HSE run on a-Al₂O₃ on a-InGaZnO₄, In atom (bonded to 5 O at 2.08 to 2.44 Å; 2.4 Å from the defect's centre; 6.0 Å into the amorphous InGaZnO4 from the other interface) at an O vacancy with added F (charge +1; 6.0 Å into the amorphous InGaZnO4 from the interface) in a stack (remark: one small model of the interface; includes a wider rearrangement of the stack) finished: q_IAO(In) in the ground state = 1.12 e
HSE run on amorphous InGaZnO₄ capped with amorphous SiO₂ (model no. 2), In atom (bonded to 1 H at 1.91 Å and 5 O at 2.08 to 2.37 Å; bonded to the added H; 2.6 Å into the amorphous InGaZnO4 from the interface) at an O vacancy with added H (charge +1; 1.0 Å into the amorphous InGaZnO4 from the interface) in a stack (remark: one small model of the interface; includes a wider rearrangement of the stack) finished: q_IAO(In) in the ground state = 1.10 e